DFT results

crystal & space group & system & method & average nearest-neighbor distance ⟨dNN⟩ [angstrom] & film thickness t from the outermost nuclear positions [angstrom] & shortest interatomic distance [angstrom] \\
\hline
α-NiS & P63/mmc & (10-10) surface, 9.0 Å film & DFT (PBE) & 2.338 & 7.833 & 2.325 \\